crystal; functional; remark; result
isolated Ru adatom on Cu(100) with 25% Zn in the top layer; DFT-PBEsol; "not checked against measurements; the added element's arrangement is assumed"; "minimum activation energy for surface diffusion by hopping 1.013 eV; E_exch, barrier for swapping with a top-layer atom 0.598 eV"
Mo monomer on a monolayer of Au strained pseudomorphically to Ru(0001); r2SCAN+rVV10; "not checked against measurements; the added element's arrangement is assumed"; minimum activation energy for surface diffusion by hopping 0.034 eV
isolated Ir adatom on strained W(110) (in-plane ε_xx = ε_yy = −1.5%); r2SCAN+rVV10; not checked against measurements; minimum activation energy for surface diffusion by hopping 0.960 eV